Simulation summary

compound; symmetry; theory; volume [Å³ per atom]
BaCaHf2O6; #121; GGA-PBEsol; 13.5